Calculated properties

Within PBEsol, GaAl4Sb5 (I-4) is found to have a hole effective mass (harmonic mean over directions) of 0.149 m_0, a shear modulus (VRH average) of 29.41 GPa, a Young's modulus (Voigt–Reuss–Hill average) of 74.55 GPa, a single-crystal elastic constant C11 of 86.86 GPa and a single-crystal elastic constant C12 of 33.65 GPa. LuNa2GaS4 (#82) was studied in PBEsol (remark: doubtful), where its hole effective mass (harmonic mean over directions) equals 3.179 m_0. GeSnS2Se2 (#6) was studied in BEEF-vdW (remark: doubtful), where its hole effective mass (harmonic mean over directions) equals 0.705 m_0. Within BEEF-vdW, Cd6Se3STe2 (#5) is found to have a hole effective mass (harmonic mean over directions) of 0.147 m_0 and a mixing enthalpy with respect to I-4m2 Cd3Se2Te and I-4m2 Cd3S2Te of 1.272 meV/atom. Within rSCAN, BeHgCdSe3 (#44) is found to have a hole effective mass (harmonic mean over directions) of 0.215 m_0. Al5P2AsN2 (#119) was studied in LDA, where its hole effective mass (harmonic mean over directions) equals 0.442 m_0. InGaB3N5 (#8) was studied in r2SCAN, where its hole effective mass (harmonic mean over directions) equals 0.870 m_0. LaTeF (#194) was studied in PBEsol, where its hole effective mass (harmonic mean over directions) equals 0.363 m_0, its shear modulus (VRH average) equals 41.44 GPa, its Young's modulus (Voigt–Reuss–Hill average) equals 105.2 GPa, its single-crystal elastic constant C11 equals 138.6 GPa and its single-crystal elastic constant C12 equals 65.02 GPa. Within rVV10, CaSn2Br6 (R-3m) (remark: doubtful) is found to have a hole effective mass (harmonic mean over directions) of 2.000 m_0. RbLiTlSb (R3m) was studied in r2SCAN, where its hole effective mass (harmonic mean over directions) equals 0.428 m_0. Within HLE16, YGa3Al2N6 (#115) is found to have a hole effective mass (harmonic mean over directions) of 1.243 m_0. ordered ZnSe0.4Te0.6 (#160) was studied in r2SCAN, where its hole effective mass (harmonic mean over directions) equals 0.274 m_0.